Calculated properties

- YRe2Ga2C (P4/mmm), on the lattice of YMn2Ga2C: r²SCAN wavenumber of the lowest-lying optical phonon at the Brillouin zone centre (negative if imaginary) 84.76 cm^-1
- MgAg2SiSe4 (I-42m), +3% uniaxial strain along [001]: PBEsol wavenumber of the lowest-lying optical phonon at the Brillouin zone centre (negative if imaginary) 36.32 cm^-1